Q: What does vdW-DF-C09 give for Al substituting for Ga (site 2 of 2) in Sc5Ga3 (space group C2/m) (1 in 12) (remark: doubtful: it includes the strain energy of another functional's geometry)?
A: The substitution energy E_sub is 0.68 eV.

Q: What does HSE06 give for hydrogen incorporated on the oxygen sublattice in MgAl2O4 (magnesium aluminate) (space group I41/amd, No. 141) (site fraction 1/16) (remark: doubtful: it includes the strain energy of another functional's geometry)?
A: The substitution energy E_sub is 8.01 eV.

Q: What does r²SCAN give for molybdenum incorporated on the tantalum sublattice in GeKS5Ta (space group P-1, No. 2) (site fraction 1/6)?
A: The substitution energy E_sub is 2.30 eV.

Task: estimate the mBEEF result for Hf substituting for Al in Fe3Al (space group Fm-3m) (1 in 8) (remark: doubtful: it includes the strain energy of another functional's geometry).
Answer: substitution energy E_sub 0.65 eV

Task: estimate the SevenNet-0 (machine-learned potential) result for gallium incorporated on the zinc sublattice in ordered Mg1.5Zn0.5ScAu (space group P-4m2, No. 115) (site fraction 1/4).
Answer: substitution energy E_sub -0.23 eV

Task: estimate the PET-OMat-S (machine-learned potential) result for sodium incorporated on the strontium sublattice in Al3Ge2O14SbSr3 (space group P321, No. 150) (site fraction 1/6).
Answer: substitution energy E_sub 4.27 eV

Task: estimate the r2SCAN+SOC result for Ta substituting for Zr in YZr2Zn9 (space group C2/m) (1 in 6) (remark: doubtful: it includes the strain energy of another functional's geometry).
Answer: substitution energy E_sub 0.89 eV

Q: What does PET-OMat-S (machine-learned potential) give for zirconium incorporated on the yttrium sublattice (14-fold site) in In2NiY6 (space group P-62m, No. 189) (site fraction 1/18)?
A: The substitution energy E_sub is 0.26 eV.